When gold dioxide [Cmcm] (-1.5% isotropic strain within the (001) plane) is calculated with PBE+D3(BJ) (remark: doubtful), the atomic volume is 13.4 Å³/atom. We ran DFT (PBEsol) on 15R-silicon carbide (-0.5% isotropic strain within the (0001) plane) and found that its conduction-band effective mass is 0.35 m0. Experiment gives unstrained SiC (15R, R3m) an electron mass of 1 m_e. We ran revTPSS on Ruddlesden-Popper Sr2ZrO4 [I4/mmm] (+0.8% biaxial strain in the (001) plane) and found that its atomic volume is 15.8 Å³/atom. When CaLi2 [Imma] is calculated with DFT-LDA, the near-Fermi-level density of states (DOS, window half-width ≈ 0.2 eV) is 0.698 states/eV per atom. We ran PET-OMat-S (machine-learned potential) on wurtzite aluminum antimonide (uniaxially strained by -0.75% along [0001]) and found that its min. optical phonon freq. at Γ (imag. as negative) is 49.17 1/cm. When Sc2AlGaSiO8 [Cm] (+2% biaxial strain in (010), no Poisson relaxation) is calculated with r2SCAN+D3(BJ), the theoretical minimum direct band gap is 4.240 eV. We ran PET-OMat-S (machine-learned potential) on Ga5AlN6 [R3] and found that its min. optical phonon freq. at Γ (imag. as negative) is 148.3 1/cm. We ran DFT (PBE) on SmNiGe3 [Cmmm] (remark: 4f levels left out) and found that its theoretical k-mesh bandgap (can be wider than the actual bandgap, values under 0.1 eV given as 0) is 0.00 eV. When Hf2ZrTiS8 [P-42m] is calculated with mBJ, the theoretical minimum direct band gap is 1.236 eV. We ran PET-OMat-S+D3(BJ) (machine-learned potential) on Cd2Ti2P3Cl3 [C2/m] (P = 4.5 GPa) and found that its atomic volume is 18.6 Å³/atom. When In5GaPAs5 [P3m1] is calculated with BLYP, the theoretical energy band gap is 0.00 eV. When Hf3ZrC4 [Pm-3m] (on the lattice of Hf3TaC4) is calculated with DFT (PBEsol), the bulk modulus B0 is 295 GPa.